{"formula": "conversion of adsorbed CCH2CH2C and adsorbed oxygen into adsorbed CCH2CHC and adsorbed OH on Ir(111)", "xc": "harmonic transition-state theory on r²SCAN+rVV10//rev-vdW-DF2", "remark": "the same calculation in rev-vdW-DF2 missed its lab check on barriers", "200 °C forward rate constant per site at unit coverages, log10(k/s⁻¹)": -4.1, "300 °C forward rate constant per site at unit coverages, log10(k/s⁻¹)": -1.2, "400 °C forward rate constant per site at unit coverages, log10(k/s⁻¹)": 0.9, "log10 of the site-normalized backward rate constant in s⁻¹ at unit coverages, 300 °C": 2.6}
{"formula": "step in which adsorbed RhCl(CO)2 and adsorbed AlCl2 react to give adsorbed Rh(CO)2 and adsorbed AlCl3 on Al/Rh-terminated RhAl(110)", "xc": "harmonic transition-state theory on r²SCAN+rVV10//rev-vdW-DF2", "remark": "the same calculation in rev-vdW-DF2 missed its lab check on barriers; close to its periodic image, so may depend on the cell's size; the saddle is only one stage's, and another may be higher; DFT didn't follow the whole path", "200 °C forward rate constant per site at unit coverages, log10(k/s⁻¹)": 12.5, "300 °C forward rate constant per site at unit coverages, log10(k/s⁻¹)": 12.4, "400 °C forward rate constant per site at unit coverages, log10(k/s⁻¹)": 12.3, "log10 of the site-normalized backward rate constant in s⁻¹ at unit coverages, 300 °C": 7.2}
{"formula": "reaction Rh(CH2CHCHCH2)(Cp)* + O* → Rh(cyclo[CCHCHCHCH])(CH2CHCHCH2)* + OH* on Rh(211)", "xc": "harmonic transition-state theory on r²SCAN+rVV10//rev-vdW-DF2", "remark": "the same calculation in rev-vdW-DF2 missed its lab check on barriers; DFT didn't follow the whole path; the slab's lower magnetic state isn't used", "200 °C forward rate constant per site at unit coverages, log10(k/s⁻¹)": -3.8, "300 °C forward rate constant per site at unit coverages, log10(k/s⁻¹)": -0.9, "400 °C forward rate constant per site at unit coverages, log10(k/s⁻¹)": 1.2, "log10 of the site-normalized backward rate constant in s⁻¹ at unit coverages, 300 °C": -11.0}
{"formula": "reaction HCl* → Cl* + H* on Si-terminated tetragonal MoSi2(112) precovered with 3.2 CH per nm²", "case": "1.24 nm² cell", "xc": "harmonic transition-state theory on RPBE//rev-vdW-DF2", "log10 of the forward rate constant in s⁻¹ at 200 °C": 11.5, "log10 of the forward rate constant in s⁻¹ at 300 °C": 11.5, "log10 of the forward rate constant in s⁻¹ at 400 °C": 11.5, "log10 of the site-normalized backward rate constant in s⁻¹ at unit coverages, 300 °C": -5.2}
{"formula": "SiF2(ads) → SiF(ads) + F(ads) on the Mo(110) surface", "xc": "harmonic transition-state theory on optB88-vdW//rev-vdW-DF2", "remark": "the same calculation in rev-vdW-DF2 missed its lab check on barriers", "log10 of the forward rate constant in s⁻¹ at 200 °C": 9.2, "log10 of the forward rate constant in s⁻¹ at 300 °C": 9.7, "log10 of the forward rate constant in s⁻¹ at 400 °C": 10.1, "log10 of the site-normalized backward rate constant in s⁻¹ at unit coverages, 300 °C": 6.0, "log10 of the reaction probability per incident gas molecule at 300 °C": 0.0}
{"formula": "conversion of adsorbed NbBr5 and adsorbed SiCl3 into adsorbed NbBr4 and adsorbed SiBrCl3 on Si-terminated NbSi2(10-12)", "xc": "harmonic transition-state theory on r²SCAN+rVV10//rev-vdW-DF2", "remark": "the same calculation in rev-vdW-DF2 missed its lab check on barriers; further bonds break past the saddle", "200 °C forward rate constant per site at unit coverages, log10(k/s⁻¹)": 0.8, "300 °C forward rate constant per site at unit coverages, log10(k/s⁻¹)": 2.8, "400 °C forward rate constant per site at unit coverages, log10(k/s⁻¹)": 4.3, "log10 of the site-normalized backward rate constant in s⁻¹ at unit coverages, 300 °C": 3.9}
{"formula": "SiF2I2_ads → SiF2I_ads + I_ads on silicon-terminated TiSi2(111) with the C54 structure", "xc": "harmonic transition-state theory on rev-vdW-DF2", "remark": "this method missed its lab check on barriers", "log10 of the forward rate constant in s⁻¹ at 200 °C": 10.9, "log10 of the forward rate constant in s⁻¹ at 300 °C": 11.2, "log10 of the forward rate constant in s⁻¹ at 400 °C": 11.4, "log10 of the site-normalized backward rate constant in s⁻¹ at unit coverages, 300 °C": 1.1, "log10 of the reaction probability per incident gas molecule at 300 °C": -2.2}
{"formula": "dissociation step Al(CH3)3(ad) → Al(CH3)2(ad) + CH3(ad) on Al/Sc-terminated Al3Sc(111) precovered with 10.3 × 10¹⁴ Sc atoms/cm²", "case": "1.16 nm² cell", "xc": "harmonic transition-state theory on r²SCAN+rVV10//rev-vdW-DF2", "remark": "the same calculation in rev-vdW-DF2 missed its lab check on clean surfaces' barriers; the surface itself rearranges; may include the slab's own magnetism; the program warned about an electronic state; the barrier may be too high, as the path starts above the reactants' lowest state; may be too fast, as any rise to the separated fragments isn't counted", "log10 of the forward rate constant in s⁻¹ at 200 °C": 7.6, "log10 of the forward rate constant in s⁻¹ at 300 °C": 8.6, "log10 of the forward rate constant in s⁻¹ at 400 °C": 9.3}
{"formula": "CH2C* dissociation to CHC* + H* over the Ru/Si-terminated CsCl-type RuSi(110) slab", "xc": "harmonic transition-state theory on rev-vdW-DF2", "remark": "this method missed its lab check on barriers", "log10 of the forward rate constant in s⁻¹ at 200 °C": -0.5, "log10 of the forward rate constant in s⁻¹ at 300 °C": 2.0, "log10 of the forward rate constant in s⁻¹ at 400 °C": 3.7, "log10 of the site-normalized backward rate constant in s⁻¹ at unit coverages, 300 °C": 7.4}
{"formula": "*H2O → *OH + *H on CoSi2(111) (Si-terminated)", "xc": "harmonic transition-state theory on optB88-vdW//rev-vdW-DF2", "remark": "the same calculation in rev-vdW-DF2 missed its lab check on barriers", "log10 of the forward rate constant in s⁻¹ at 200 °C": 9.7, "log10 of the forward rate constant in s⁻¹ at 300 °C": 10.1, "log10 of the forward rate constant in s⁻¹ at 400 °C": 10.4, "log10 of the site-normalized backward rate constant in s⁻¹ at unit coverages, 300 °C": 2.9, "log10 of the reaction probability per incident gas molecule at 300 °C": -2.6}
{"formula": "the reaction SiH2Cl* → SiHCl* + H* on Si-terminated Mo5Si3(110)", "xc": "harmonic transition-state theory on optB88-vdW//rev-vdW-DF2", "remark": "the same calculation in rev-vdW-DF2 missed its lab check on barriers", "log10 of the forward rate constant in s⁻¹ at 200 °C": 5.6, "log10 of the forward rate constant in s⁻¹ at 300 °C": 7.0, "log10 of the forward rate constant in s⁻¹ at 400 °C": 8.0, "log10 of the site-normalized backward rate constant in s⁻¹ at unit coverages, 300 °C": 6.0}
{"formula": "conversion of adsorbed CHC(O)CHCC(C)CC and adsorbed oxygen into adsorbed CCC(C)CCHC(C)O and adsorbed OH on Ru(10-11)", "xc": "harmonic transition-state theory on rev-vdW-DF2", "remark": "this method missed its lab check on barriers", "200 °C forward rate constant per site at unit coverages, log10(k/s⁻¹)": -3.7, "300 °C forward rate constant per site at unit coverages, log10(k/s⁻¹)": -0.7, "400 °C forward rate constant per site at unit coverages, log10(k/s⁻¹)": 1.4, "log10 of the site-normalized backward rate constant in s⁻¹ at unit coverages, 300 °C": 1.3}
{"formula": "conversion of adsorbed Al(C2H5)2 and adsorbed RuCl2(CO)3 into adsorbed Al(C2H5)2Cl and adsorbed RuCl(CO)3 on Al-terminated RuAl(100)", "xc": "harmonic transition-state theory on optB88-vdW//rev-vdW-DF2", "remark": "the same calculation in rev-vdW-DF2 missed its lab check on barriers; close to its periodic image, so may depend on the cell's size; no saddle, as the path falls straight to the products", "200 °C forward rate constant per site at unit coverages, log10(k/s⁻¹)": 7.7, "300 °C forward rate constant per site at unit coverages, log10(k/s⁻¹)": 8.2, "400 °C forward rate constant per site at unit coverages, log10(k/s⁻¹)": 8.6, "log10 of the site-normalized backward rate constant in s⁻¹ at unit coverages, 300 °C": -0.9}
{"formula": "the reaction Mo(HN(CH3)2)N* → MoN* + HN(CH3)2* on Mo/N-terminated β-Mo2N(001)", "xc": "harmonic transition-state theory on r²SCAN+rVV10//rev-vdW-DF2", "remark": "the same calculation in rev-vdW-DF2 missed its lab check on barriers; the program warned about an electronic state", "log10 of the forward rate constant in s⁻¹ at 200 °C": 1.4, "log10 of the forward rate constant in s⁻¹ at 300 °C": 3.5, "log10 of the forward rate constant in s⁻¹ at 400 °C": 4.9}
{"formula": "CH2CCCHCHC* dissociation to CHCCCHCHC* + H* on the IrAl(110) surface exposing both Al and Ir", "xc": "harmonic transition-state theory on rev-vdW-DF2", "remark": "this method missed its lab check on barriers", "log10 of the forward rate constant in s⁻¹ at 200 °C": 1.7, "log10 of the forward rate constant in s⁻¹ at 300 °C": 3.7, "log10 of the forward rate constant in s⁻¹ at 400 °C": 5.2, "log10 of the site-normalized backward rate constant in s⁻¹ at unit coverages, 300 °C": 3.5}
{"formula": "CH3C(C)CH3* ⟶ CH3C(C)CH2* + H* at the Al-terminated (110) facet of γ-phase TiAl", "xc": "harmonic transition-state theory on rev-vdW-DF2", "remark": "this method missed its lab check on barriers", "log10 of the forward rate constant in s⁻¹ at 200 °C": 2.3, "log10 of the forward rate constant in s⁻¹ at 300 °C": 4.2, "log10 of the forward rate constant in s⁻¹ at 400 °C": 5.5, "log10 of the site-normalized backward rate constant in s⁻¹ at unit coverages, 300 °C": 2.4}
{"formula": "the reaction CH3NH* → CH3N* + H* on Ni/Si-terminated NiSi(010) (axes b < a < c)", "xc": "harmonic transition-state theory on r²SCAN+rVV10//rev-vdW-DF2", "remark": "the same calculation in rev-vdW-DF2 missed its lab check on barriers", "log10 of the forward rate constant in s⁻¹ at 200 °C": 3.4, "log10 of the forward rate constant in s⁻¹ at 300 °C": 5.2, "log10 of the forward rate constant in s⁻¹ at 400 °C": 6.4, "log10 of the site-normalized backward rate constant in s⁻¹ at unit coverages, 300 °C": 0.8}
{"formula": "the reaction CHOH* → CH* + OH* on Al-terminated Al3Ti(110)", "xc": "harmonic transition-state theory on RPBE//rev-vdW-DF2", "log10 of the forward rate constant in s⁻¹ at 200 °C": 12.9, "log10 of the forward rate constant in s⁻¹ at 300 °C": 12.9, "log10 of the forward rate constant in s⁻¹ at 400 °C": 12.9, "log10 of the site-normalized backward rate constant in s⁻¹ at unit coverages, 300 °C": -3.3}
{"formula": "reaction AlH(dmap)* → AlH* + dmap* on Al/Ni-terminated NiAl(110)", "case": "dmap: 1-dimethylamino-2-propoxide", "xc": "harmonic transition-state theory on r²SCAN+rVV10//rev-vdW-DF2", "remark": "the same calculation in rev-vdW-DF2 missed its lab check on barriers", "log10 of the forward rate constant in s⁻¹ at 200 °C": -4.4, "log10 of the forward rate constant in s⁻¹ at 300 °C": -1.2, "log10 of the forward rate constant in s⁻¹ at 400 °C": 1.0, "log10 of the site-normalized backward rate constant in s⁻¹ at unit coverages, 300 °C": 6.3}
{"formula": "the reaction CH2NH2* → CHNH2* + H* on Cu(111)", "xc": "harmonic transition-state theory on r²SCAN+rVV10//rev-vdW-DF2", "remark": "the same calculation in rev-vdW-DF2 missed its lab check on barriers", "log10 of the forward rate constant in s⁻¹ at 200 °C": 3.7, "log10 of the forward rate constant in s⁻¹ at 300 °C": 5.5, "log10 of the forward rate constant in s⁻¹ at 400 °C": 6.7, "log10 of the site-normalized backward rate constant in s⁻¹ at unit coverages, 300 °C": 7.9}
{"formula": "surface reaction SiI2OC(CH3)(CHC(CH3)(O))(ads) → acac(ads) + SiI2(ads) on NiSi2(111) with Si termination", "case": "acac: acetylacetonate", "xc": "harmonic transition-state theory on rev-vdW-DF2", "remark": "this method missed its lab check on barriers; a reactant or product has no intact minimum; further bonds break past the saddle", "log10 of the forward rate constant in s⁻¹ at 200 °C": -0.1, "log10 of the forward rate constant in s⁻¹ at 300 °C": 2.5, "log10 of the forward rate constant in s⁻¹ at 400 °C": 4.2}
{"formula": "decomposition of adsorbed cyclic CH(SiI2)CHCHCHCH to adsorbed cyclopentadienyl and adsorbed SiI2 on the silicon-terminated (011) surface of IrSi (axes ordered b < a < c)", "xc": "harmonic transition-state theory on optB88-vdW//rev-vdW-DF2", "remark": "the same calculation in rev-vdW-DF2 missed its lab check on barriers", "log10 of the forward rate constant in s⁻¹ at 200 °C": 6.0, "log10 of the forward rate constant in s⁻¹ at 300 °C": 7.3, "log10 of the forward rate constant in s⁻¹ at 400 °C": 8.2, "log10 of the site-normalized backward rate constant in s⁻¹ at unit coverages, 300 °C": 9.0}
{"formula": "H atom transfer from adsorbed H2O to the Si-terminated (112) surface of tetragonal WSi2, leaving OH*", "xc": "harmonic transition-state theory on rev-vdW-DF2", "remark": "this method missed its lab check on barriers", "log10 of the forward rate constant in s⁻¹ at 200 °C": 9.5, "log10 of the forward rate constant in s⁻¹ at 300 °C": 9.9, "log10 of the forward rate constant in s⁻¹ at 400 °C": 10.2, "log10 of the site-normalized backward rate constant in s⁻¹ at unit coverages, 300 °C": -3.5, "log10 of the reaction probability per incident gas molecule at 300 °C": -1.8}
{"formula": "CH2C* dissociation to CHC* + H* on the CoSi(100) surface exposing both Co and Si", "xc": "harmonic transition-state theory on optB88-vdW//rev-vdW-DF2", "remark": "the same calculation in rev-vdW-DF2 missed its lab check on barriers", "log10 of the forward rate constant in s⁻¹ at 200 °C": 4.5, "log10 of the forward rate constant in s⁻¹ at 300 °C": 6.0, "log10 of the forward rate constant in s⁻¹ at 400 °C": 7.1, "log10 of the site-normalized backward rate constant in s⁻¹ at unit coverages, 300 °C": 9.8}